First-principles data

At the PET-OMat-S (machine-learned potential) level, Cr₂Re₃ (P4/mmm, No. 123) shows an energy of formation of 0.1 eV per atom.
According to SevenNet-0 (machine-learned potential), Mn2FeCoN4 (I-4) has an energy of formation of -0.2 eV per atom.
Experimentally, Na2O (Fm-3m) has a formation enthalpy of -414.22 kJ/mol (298.15 K). At the PBEsol+D3(BJ) level, Na₂O (P6₃/mmc, No. 194) (remark: doubtful: it includes the strain energy of another functional's geometry) shows an energy of formation of -1.1 eV per atom.
At the PET-MAD-S 1.6 (machine-learned potential) level, PbAg₄GeSe₂Te₄ (Cm, No. 8) shows an energy of formation of -0.1 eV per atom.
According to WC, Sn₃SeTe₂ (I4/mmm, No. 139) has an energy of formation of -0.3 eV per atom.
At the DFT (r2SCAN) level, AlFeCu₂O₄ (P312, No. 149) shows an energy of formation of -1.8 eV per atom.
At the DFT-PBEsol level, Nb2Mn3Rh (P63/mmc) shows an energy of formation of -0.3 eV per atom.
According to DFT (LDA), Ga₃PtFe₂ (P4/mmm, No. 123) (remark: doubtful: it includes the strain energy of another functional's geometry) has an energy of formation of -0.3 eV per atom.
At the r2SCAN-L level, U₂N₂S (P3̄m1, No. 164) (remark: doubtful) shows an energy of formation of -1.9 eV per atom.
According to r2SCAN-L, ScPd4ZnGa2 (Immm) (remark: doubtful: it includes the strain energy of another functional's geometry) has an energy of formation of -0.7 eV per atom.
At the DFT (LDA) level, Au3Al (I4/mcm) (remark: doubtful: it includes the strain energy of another functional's geometry) shows an energy of formation of -0.3 eV per atom.
At the DFT-PBEsol level, In₂AuNi₁₁Sc₂ (I4/mmm, No. 139) shows an energy of formation of -0.3 eV per atom.
At the DFT-PBEsol level, Co3Pt5 (P4/mmm) shows an energy of formation of -0.1 eV per atom.
According to OFR2, ordered Hf₀.₅Zr₀.₅SiAs (P4mm, No. 99) has an energy of formation of -0.8 eV per atom.
At the DFT (r2SCAN) level, Nb₃HfSi₂Sn₂ (P6̄m2, No. 187) shows an energy of formation of -0.3 eV per atom.
According to SevenNet-0 (machine-learned potential), NiZr₄ (I4/mmm, No. 139) has an energy of formation of -0.1 eV per atom.